Simulation summary

With GGA-PBEsol, we obtain for Mg2TiO4 (magnesium orthotitanate) in Pbam a lattice constant a of 5.102 Å, a lattice constant b of 9.505 Å, a lattice constant c of 2.936 Å, a density of 3.743 g/cm³ and a mean distance to the nearest neighbour of 1.982 Å. In the lab, Mg2TiO4 (cubic, Fd-3m) shows a density of 3520 kg/m³. Calculations on Zn3HgCd2S6 in P3m1 (ε_biax = -1% in the (10-10) plane) with r²SCAN (remark: doubtful) yield a mean electronic relative permittivity of 5.933 and a long-wavelength refractive index (mean over directions) of 2.436. With r²SCAN, we obtain for NbPd2 in Immm (-2% biaxial strain in the (100) plane) a lowest optical phonon at the zone centre (negative if imaginary) of 142.1 cm⁻¹. With PET-MAD-S 1.6 (machine-learned potential), we obtain for SbNO in Cc (remark: without LO-TO splitting) a top optical phonon of 894 cm⁻¹. Calculations on YCd2SbO6 in R3 with vdW-DF-cx yield a mean electron mass of 0.27 electron masses. With r²SCAN, we obtain for cubic rubidium hexafluorogermanate a mean electron mass of 0.64 electron masses. With r2SCAN+D3(BJ), we obtain for SrBrI in P4/nmm (remark: without LO-TO splitting) a top optical phonon of 152 cm⁻¹. With SevenNet-0 (machine-learned potential), we obtain for GaAl3In4O12 in P-1 a volume of 10.4 Å³ per atom.